We ran r2SCAN on W on Si's site near the interface of SiO2 on Si3N4 (1.2 Å into the amorphous SiO2 from interface 2, at a site bonded to 1 N + 3 O) (remark: one site in one model; includes a wider rearrangement of the stack; not converged with the cell's size; the same calculation in HSE06 missed its lab check) and found that its thermodynamic charge-state transition energy (0/-2) measured from the valence band top of amorphous Si3N4 is 2.72 eV.